DFT results

Ca2NF in #227; HSE06 (remark: doubtful: it includes the strain energy of another functional's geometry); formation energy per atom: -2.09 eV per atom
Nb-Ta-Mo compound Nb3Ta2Mo4 in #164; SCAN (remark: doubtful); DOS near E_F (about ±0.2 eV): 0.658 states/eV per atom
C4H20Cl6Ir2O6 in #2, -1.5% uniaxial strain along [100]; rVV10; V/N: 11.0 Å³ per atom
ordered MnSn0.5Ge0.5 in #107, +1% biaxial strain in the (001) plane; HISS; V/N: 14.9 Å³ per atom
yttrium manganese zirconium sulfide (Y2MnZrS6) in #146, +0.8% biaxial strain in the (10-10) plane; r2SCAN; maximum site-projected spin moment: 4.418 μ_B; E_strained − E_unstrained: 0.879 meV atom⁻¹; average in-plane stress (tensile positive): 0.799 GPa
Mn2Pt3 in I4/mmm; r2SCAN (remark: not the ground state); ρ: 15.32 g/cc; average nearest-neighbor distance: 2.681 Å; cell parameter a: 2.881 Å; c lattice constant: 18.16 Å; mean Pt-site bond distance (CN = 10): 2.778 Å
CS2 in #60, at 1.5 GPa; r²SCAN+D3(BJ); theoretical minimum direct band gap: 2.846 eV
ScSi2 in Cmcm; HSE06; bulk elastic modulus: 97 GPa